With r²SCAN, we obtain for an O atom (bonded to 3 In at 2.09 to 2.23 Å) in amorphous In-Ga-Zn-O (In:Ga:Zn = 10:1:1) (defect-free, melt-quenched sample 6) (remark: such values missed their lab check; a learned potential made the glass) a quadrupole coupling C_Q of ¹⁷O of 5.36 MHz and a field-gradient asymmetry η of 0.30. With LAK on r2SCAN geometries, we obtain for an O atom (bonded to 1 In, 1 Ga and 2 Zn; 2.89 Å from the defect) at an O vacancy with one H 3.2 Å away (charge -1; as H on metal; the missing O was bonded to 2 In, 1 Ga and 1 Zn; the metals nearest to the vacant site are Ga at 1.5 Å, In at 1.9 Å, In at 2.1 Å, Ga at 3.7 Å and In at 3.8 Å) in amorphous In-Ga-Zn-O (In:Ga:Zn = 4:1:1) (remark: such values missed their lab check; a learned potential made the glass; it may ionize in a larger cell; metals trap two of the electrons, and in HSE06 such forms are almost never as stable as charge +1; includes a lasting rearrangement of the glass) a quadrupole coupling C_Q of ¹⁷O of -2.53 MHz. Calculations on an O atom (bonded to 3 In; 3.21 Å from the defect) at interstitial H (charge +1; as a hydroxyl; nearest metals In at 2.5 Å, In at 2.6 Å, Ga at 2.6 Å, In at 3.0 Å and In at 3.3 Å) in amorphous In-Ga oxide (In:Ga = 2:1) with LAK on r2SCAN geometries (remark: such values missed their lab check; a learned potential made the glass) yield a quadrupole coupling C_Q of ¹⁷O of 4.85 MHz. With r²SCAN, we obtain for an O atom (bonded to 2 Ga and 1 Zn; 2.76 Å from the defect) at interstitial H (charge +1; as a hydroxyl; nearest metals Zn at 2.4 Å, Zn at 2.4 Å, Zn at 2.5 Å, Zn at 2.7 Å and In at 2.7 Å) in amorphous In-Ga-Zn-O (In:Ga:Zn = 1:1:4) (remark: such values missed their lab check; a learned potential made the glass) a quadrupole coupling C_Q of ¹⁷O of 4.49 MHz and a field-gradient asymmetry η of 0.73. With HSE06 on r2SCAN geometries, we obtain for an O atom (bonded to 3 Ga; 2.62 Å from the defect) at interstitial H (charge +1; as a hydroxyl; nearest metals Ga at 2.5 Å, In at 2.6 Å, Ga at 2.6 Å, In at 2.6 Å and Ga at 2.7 Å) in amorphous In-Ga-O with In:Ga = 1:5 (remark: such values missed their lab check; a learned potential made the glass) a quadrupole coupling C_Q of ¹⁷O of 5.60 MHz. With r²SCAN, we obtain for an O atom (bonded to 3 Ga at 1.84 to 1.89 Å) in amorphous In-Ga-O with In:Ga = 1:2 (defect-free, melt-quenched sample 6) (remark: such values missed their lab check; a learned potential made the glass) a quadrupole coupling C_Q of ¹⁷O of 4.99 MHz and a field-gradient asymmetry η of 0.86. With r²SCAN, we obtain for an O atom (bonded to 3 In; 2.71 Å from the defect) at an O vacancy with one H 2.1 Å away (charge -1; as H on metal; the missing O was bonded to 3 In; the metals nearest to the vacant site are In at 1.7 Å, In at 1.8 Å, In at 2.2 Å, In at 3.6 Å and In at 3.9 Å) in amorphous In-Zn-O with In:Zn = 5:1 (remark: such values missed their lab check; a learned potential made the glass; the structure isn't a minimum in HSE06; metals trap two of the electrons, and in HSE06 such forms are almost never as stable as charge +1) a quadrupole coupling C_Q of ¹⁷O of -3.94 MHz and a field-gradient asymmetry η of 0.31. With LAK on r2SCAN geometries, we obtain for an O atom (bonded to 3 In and 1 Zn; 3.55 Å from the defect) at an O vacancy (charge 0; the missing O was bonded to 1 In, 1 Ga and 2 Zn; nearest metals Zn at 1.8 Å, In at 1.9 Å, Zn at 1.9 Å, Ga at 2.5 Å and Zn at 3.4 Å) in amorphous In-Ga-Zn-O (In:Ga:Zn = 1:1:2) (remark: such values missed their lab check; a learned potential made the glass; the sign means little, as η is near 1) a quadrupole coupling C_Q of ¹⁷O of -1.26 MHz. With LAK on r2SCAN geometries, we obtain for an O atom (neighbours Zn at 1.93 Å (which has 4 O), Zn at 2.04 Å (4 O), In at 2.20 Å (5 O), In at 2.43 Å (6 O); 2.5 Å from the defect) at an O vacancy holding one H (charge +1; as H on metal; the missing O was bonded to 2 In and 2 Zn; nearest metals Zn at 1.9 Å, In at 2.1 Å, In at 2.2 Å, Zn at 2.3 Å and Zn at 3.0 Å) in amorphous In-Zn oxide (In:Zn = 1:1) (remark: such values missed their lab check; a learned potential made the glass) a quadrupole coupling C_Q of ¹⁷O of -2.27 MHz and a field-gradient asymmetry η of 0.35. Calculations on an O atom (bonded to 1 In, 1 Ga and 1 Zn; to 1 In, 1 Ga and 2 Zn without the defect; 3.40 Å from the defect) at interstitial H (charge -1; as a hydroxyl; nearest metals Ga at 2.5 Å, Zn at 2.5 Å, Zn at 2.6 Å, Ga at 2.7 Å and In at 2.9 Å) in amorphous In-Ga-Zn-O (In:Ga:Zn = 1:3:2) with HSE06 on r2SCAN geometries (remark: such values missed their lab check; a learned potential made the glass; metals trap two of the electrons, and in HSE06 such forms are almost never as stable as charge +1; includes a lasting rearrangement of the glass) yield a quadrupole coupling C_Q of ¹⁷O of -4.34 MHz. With LAK on r2SCAN geometries, we obtain for an O atom (bonded to 4 Zn; 3.05 Å from the defect) at an O vacancy holding one H (charge -1; as H on metal; the missing O was bonded to 1 In and 3 Zn; nearest metals Zn at 1.9 Å, Zn at 2.0 Å, Zn at 2.1 Å, In at 2.6 Å and Zn at 3.1 Å) in amorphous In-Zn-O with In:Zn = 1:5 (remark: such values missed their lab check; a learned potential made the glass; metals trap two of the electrons, and in HSE06 such forms are almost never as stable as charge +1) a quadrupole coupling C_Q of ¹⁷O of -1.72 MHz. With HSE06 on r2SCAN geometries, we obtain for an O atom (bonded to 1 Ga and 3 Zn; 3.15 Å from the defect) at interstitial H (charge -1; as a hydroxyl; nearest metals Zn at 2.4 Å, Zn at 2.4 Å, Ga at 2.6 Å, In at 2.7 Å and Ga at 3.0 Å) in amorphous In-Ga-Zn-O (In:Ga:Zn = 1:3:6) (remark: such values missed their lab check; a learned potential made the glass; metals trap two of the electrons, and in HSE06 such forms are almost never as stable as charge +1; includes a lasting rearrangement of the glass) a quadrupole coupling C_Q of ¹⁷O of -3.38 MHz. Calculations on an O atom (bonded to 2 In and 2 Zn; 3.39 Å from the defect) at interstitial H (charge -1; as a hydroxyl; nearest metals Zn at 2.4 Å, Zn at 2.4 Å, Zn at 2.4 Å, Ga at 2.6 Å and In at 2.7 Å) in amorphous In-Ga-Zn oxide (In:Ga:Zn = 5:1:6) with r²SCAN (remark: such values missed their lab check; a learned potential made the glass; it may ionize in a larger cell; metals trap two of the electrons, and in HSE06 such forms are almost never as stable as charge +1; includes a lasting rearrangement of the glass) yield a quadrupole coupling C_Q of ¹⁷O of -2.32 MHz and a field-gradient asymmetry η of 0.14. With HSE06 on r2SCAN geometries, we obtain for an O atom (bonded to 1 In, 1 Ga and 1 Zn; 3.60 Å from the defect) at an O vacancy (charge 0; the missing O was bonded to 1 In and 2 Ga; nearest metals Ga at 1.7 Å, Ga at 1.8 Å, In at 2.6 Å, In at 3.2 Å and Zn at 3.5 Å) in amorphous In-Ga-Zn-O (In:Ga:Zn = 2:3:1) (remark: such values missed their lab check; a learned potential made the glass) a quadrupole coupling C_Q of ¹⁷O of 4.94 MHz. Calculations on an O atom (bonded to 3 In and 1 Ga; 3.03 Å from the defect) at an O vacancy (charge +2; the missing O was bonded to 2 In and 1 Ga; nearest metals Ga at 2.1 Å, In at 2.5 Å, In at 2.7 Å, In at 3.1 Å and In at 3.2 Å) in amorphous In-Ga-O with In:Ga = 3:1 with LAK on r2SCAN geometries (remark: such values missed their lab check; a learned potential made the glass) yield a quadrupole coupling C_Q of ¹⁷O of 1.94 MHz. With r²SCAN, we obtain for an O atom (bonded to 1 Ga and 3 Zn; 3.87 Å from the defect) at interstitial H (charge +1; as a hydroxyl; nearest metals Ga at 2.4 Å, Zn at 2.7 Å, Ga at 2.8 Å, Zn at 2.8 Å and Ga at 3.4 Å) in amorphous Ga-Zn-O with Ga:Zn = 1:1 (remark: such values missed their lab check; a learned potential made the glass) a quadrupole coupling C_Q of ¹⁷O of -2.79 MHz and a field-gradient asymmetry η of 0.47. Calculations on an O atom (bonded to 2 In, 1 Ga and 1 Zn; 2.86 Å from the defect) at an O vacancy holding one H (charge +1; as H on metal; the missing O was bonded to 2 Ga and 1 Zn; nearest metals Ga at 1.7 Å, Zn at 2.1 Å, Ga at 2.8 Å, Zn at 2.9 Å and In at 3.4 Å) in amorphous In-Ga-Zn-O (In:Ga:Zn = 2:1:2) with LAK on r2SCAN geometries (remark: such values missed their lab check; a learned potential made the glass; includes a lasting rearrangement of the glass) yield a quadrupole coupling C_Q of ¹⁷O of 2.67 MHz. With LAK on r2SCAN geometries, we obtain for an O atom (bonded to 1 In and 2 Zn; 3.36 Å from the defect) at interstitial H (charge +1; as a hydroxyl; nearest metals Zn at 2.4 Å, In at 2.6 Å, Zn at 2.8 Å, Ga at 3.2 Å and Ga at 3.4 Å) in amorphous In-Ga-Zn oxide (In:Ga:Zn = 3:2:1) (remark: such values missed their lab check; a learned potential made the glass) a quadrupole coupling C_Q of ¹⁷O of 3.02 MHz. Calculations on an O atom (bonded to 3 In; 3.79 Å from the defect) at interstitial H (charge -1; as H on metal; nearest metals Zn at 1.6 Å, Zn at 1.8 Å, Zn at 2.9 Å, In at 2.9 Å and In at 3.1 Å) in amorphous In-Zn oxide (In:Zn = 2:1) with LAK on r2SCAN geometries (remark: such values missed their lab check; a learned potential made the glass; usually not the lowest form at this charge) yield a quadrupole coupling C_Q of ¹⁷O of 2.37 MHz. With r²SCAN, we obtain for an O atom (bonded to 3 In; 3.82 Å from the defect) at an O vacancy with one H 4.0 Å away (charge -1; as H on metal; the missing O was bonded to 2 In and 2 Zn; the metals nearest to the vacant site are In at 1.3 Å, In at 1.7 Å, In at 2.8 Å, Zn at 3.8 Å and Ga at 3.8 Å) in amorphous In-Ga-Zn-O (In:Ga:Zn = 3:1:2) (remark: such values missed their lab check; a learned potential made the glass; metals trap two of the electrons, and in HSE06 such forms are almost never as stable as charge +1) a quadrupole coupling C_Q of ¹⁷O of 4.75 MHz and a field-gradient asymmetry η of 0.33. Calculations on an O atom (bonded to 3 Ga; 3.78 Å from the defect) at an O vacancy holding two H (charge 0; as two H on metals; the missing O was bonded to 3 Ga and 1 Zn; nearest metals Ga at 1.7 Å, Ga at 2.0 Å, Ga at 2.4 Å, Zn at 2.7 Å and Ga at 3.5 Å) in amorphous In-Ga-Zn-O (In:Ga:Zn = 1:4:1) with HSE06 on r2SCAN geometries (remark: such values missed their lab check; a learned potential made the glass) yield a quadrupole coupling C_Q of ¹⁷O of 6.16 MHz. Calculations on an O atom (bonded to 2 Ga and 1 Zn; to 2 Ga and 2 Zn without the defect; 1.80 Å from the defect) at an O vacancy holding two H (charge +2; as one H on metal and a hydroxyl; the missing O was bonded to 2 Ga and 1 Zn; nearest metals Ga at 1.6 Å, Zn at 2.7 Å, Ga at 2.8 Å, Ga at 2.8 Å and Ga at 3.1 Å) in amorphous In-Ga-Zn-O (In:Ga:Zn = 1:2:1) with LAK on r2SCAN geometries (remark: such values missed their lab check; a learned potential made the glass; the sign means little, as η is near 1) yield a quadrupole coupling C_Q of ¹⁷O of -3.65 MHz. Calculations on an O atom (bonded to 2 In and 2 Zn; 3.73 Å from the defect) at an O vacancy with one H 2.2 Å away (charge -1; as H on metal; the missing O was bonded to 2 Ga and 1 Zn; the metals nearest to the vacant site are Ga at 1.6 Å, Ga at 1.6 Å, Zn at 2.1 Å, Ga at 3.2 Å and Zn at 3.4 Å) in melt-quenched amorphous InGaZnO<sub>4</sub> (quench rate 3 K/ps) with LAK on r2SCAN geometries (remark: such values missed their lab check; a learned potential made the glass; metals trap two of the electrons, and in HSE06 such forms are almost never as stable as charge +1) yield a quadrupole coupling C_Q of ¹⁷O of -1.45 MHz. Calculations on an O atom (bonded to 2 Ga and 1 Zn; 3.84 Å from the defect) at interstitial H (charge +1; as a hydroxyl; nearest metals Ga at 2.4 Å, Zn at 2.5 Å, Ga at 3.0 Å, Ga at 3.1 Å and Ga at 3.2 Å) in amorphous Ga-Zn-O with Ga:Zn = 5:1 with HSE06 on r2SCAN geometries (remark: such values missed their lab check; a learned potential made the glass) yield a quadrupole coupling C_Q of ¹⁷O of 5.40 MHz.